Computed values

orthorhombic PbGe₇ [Pmm2]
functional: rSCAN
density of states within about 0.2 eV of the Fermi level: 0.061 states/eV per atom

rhombohedral PbSiGe₂ [R3m], -3% [1-100] uniaxial strain
functional: PW91
density of states within about 0.2 eV of the Fermi level: 0.165 states/eV per atom
mean Fermi velocity: 6.550 10⁵ m/s
energy relative to the unstrained cell: 5.368 meV/atom
uniaxial stress, positive in tension: -2.031 GPa

hexagonal Co₆MoNb [P-6m2], -2.25% [0001] uniaxial strain
functional: PBE
remark: doubtful
density of states within about 0.2 eV of the Fermi level: 0.875 states/eV per atom
largest spin moment on one atom: 0.355 μB

hexagonal MoTiSe₄ [P-6m2], +0.75% [0001] uniaxial strain
functional: optB86b-vdW
density of states within about 0.2 eV of the Fermi level: 0.227 states/eV per atom

Zn4Bi3Sb [P-6m2]
functional: r2SCAN
density of states within about 0.2 eV of the Fermi level: 0.336 states/eV per atom

Li2Ca4ZnCd [R-3m], -3% biaxial strain in the (0001) plane
functional: PBEsol
density of states within about 0.2 eV of the Fermi level: 0.903 states/eV per atom
energy relative to the unstrained cell: 8.578 meV/atom
mean in-plane stress, positive in tension: -1.837 GPa

hexagonal Y₂Ca₂CP₂ [P-6m2]
functional: r2SCAN
remark: doubtful
density of states within about 0.2 eV of the Fermi level: 0.065 states/eV per atom

hexagonal ordered Ru₂Ge₀.₅Si₀.₅ [P-6m2]
functional: PBEsol
density of states within about 0.2 eV of the Fermi level: 1.406 states/eV per atom
spin polarisation near the Fermi level: -22.94 %
largest spin moment on one atom: 0.409 μB

rhombohedral MoNbHf₂C₄ [R3m]
functional: optB88-vdW
density of states within about 0.2 eV of the Fermi level: 0.325 states/eV per atom

tetragonal FeNi [P4mm], initial symmetry P4mm
functional: PBE
density of states within about 0.2 eV of the Fermi level: 0.766 states/eV per atom
spin polarisation near the Fermi level: -46.55 %
largest spin moment on one atom: 2.656 μB
experimental value: Fe0.5Ni0.5 (alloy, Fm-3m): ordered moment = 2.54 μB (single crystal, for Fe, 300 K, disordered, neutron scattering)

VPtSSe3 [P3m1], +1.5% shear strain between [1-100] and [0001]
functional: PBEsol
density of states within about 0.2 eV of the Fermi level: 0.458 states/eV per atom
spin polarisation near the Fermi level: 75.72 %
largest spin moment on one atom: 1.758 μB

trigonal SnCdCu₂O₄ [P-3m1]
functional: PBEsol
remark: doubtful
density of states within about 0.2 eV of the Fermi level: 0.426 states/eV per atom

MoFe2B4 [Immm], -1% uniaxial strain along [010]
functional: r2SCAN
density of states within about 0.2 eV of the Fermi level: 0.399 states/eV per atom
spin polarisation near the Fermi level: -44.20 %
largest spin moment on one atom: 1.191 μB

hexagonal Cu₂La [P6/mmm], external pressure of 4.5 GPa
functional: LDA+SOC
density of states within about 0.2 eV of the Fermi level: 0.602 states/eV per atom
mean Fermi velocity: 5.308 10⁵ m/s

cubic RuHfPb₂O₆ [Fm-3m]
functional: SCAN
remark: doubtful: the run may have ended in a false, metastable or unconverged electronic or spin state
density of states within about 0.2 eV of the Fermi level: 0.611 states/eV per atom
largest spin moment on one atom: 0.000 μB

WMoN2 [Pmc21], +3% biaxial strain in the (100) plane
functional: optB86b-vdW
density of states within about 0.2 eV of the Fermi level: 0.519 states/eV per atom
energy relative to the unstrained cell: 39.59 meV/atom
mean in-plane stress, positive in tension: 20.12 GPa

MoReSe4 [P-6m2], at 4.5 GPa
functional: optB88-vdW
density of states within about 0.2 eV of the Fermi level: 0.482 states/eV per atom

monoclinic niobium(IV) telluride, +1.6% equibiaxial strain in (001)
functional: r2SCAN+rVV10
density of states within about 0.2 eV of the Fermi level: 0.400 states/eV per atom

VMoS₄, 2D sheet, in-plane uniaxial ε = +1.6%, ⊥ shortest lattice translation
functional: revPBE
density of states within about 0.2 eV of the Fermi level: 0.518 states/eV per atom

cubic NiCdAg₃Se₄ [P-43m]
functional: SCAN
density of states within about 0.2 eV of the Fermi level: 0.548 states/eV per atom
spin polarisation near the Fermi level: 27.03 %
largest spin moment on one atom: 0.981 μB

rhombohedral TaTiC₂ [R-3m]
functional: r2SCAN
density of states within about 0.2 eV of the Fermi level: 0.276 states/eV per atom
mean Fermi velocity: 7.182 10⁵ m/s

orthorhombic ordered Hf₀.₈Ti₀.₂B [Immm]
functional: LDA
density of states within about 0.2 eV of the Fermi level: 0.570 states/eV per atom

rhombohedral VTaCSi [R3m]
functional: PBEsol
density of states within about 0.2 eV of the Fermi level: 0.896 states/eV per atom
mean Fermi velocity: 3.494 10⁵ m/s

tetragonal MoReO₆ [P4/mmm], -1% [100] uniaxial strain
functional: PBEsol
density of states within about 0.2 eV of the Fermi level: 0.156 states/eV per atom
energy relative to the unstrained cell: 2.664 meV/atom
uniaxial stress, positive in tension: -6.516 GPa